Simulation summary

## Co1 Fe3 Mn1, (010)-oriented slab, approximately 8 Å thick, indexed in the ordered unit cell, with Ni on the outermost Mn sites
PBEsol results
average DOS within approximately ±0.2 eV of the Fermi level: 1.231 states/eV per atom
spin polarization ratio near the Fermi energy: -2.75 %
highest spin magnetic moment among all atomic sites: 2.717 Bohr magnetons

## tetragonal Co1 Hf1 In1 Ti1 in P4mm
PBEsol results
average DOS within approximately ±0.2 eV of the Fermi level: 1.186 states/eV per atom
average Fermi velocity: 1.975 10⁵ m/s
spin polarization ratio near the Fermi energy: 2.49 %
highest spin magnetic moment among all atomic sites: 0.694 Bohr magnetons